First-principles data

PBE gives Cd3CoSeS3 (Amm2) (remark: doubtful) a reciprocal of the direction-averaged inverse hole effective mass of 0.281 m0.

LDA predicts that a sheet of In4TeSeS2 (Cm) (3 layers) (remark: doubtful) has an ionization potential (IP) of 5.25 eV.

PBE gives ordered Sn0.5Si0.25Ge0.25O2 (Immm, orthorhombic) (remark: doubtful) a static dielectric constant of 14.4.

PBE predicts that Ir4C (Pm-3m, cubic) has a calculated Eg of 0.00 eV.